derived from Eliashberg theory (on r2SCAN's linear response, with PBEsol's spin-orbit correction) run on kotulskite (PdTe) finished: depairing critical current density in the clean limit = 39 MA/cm²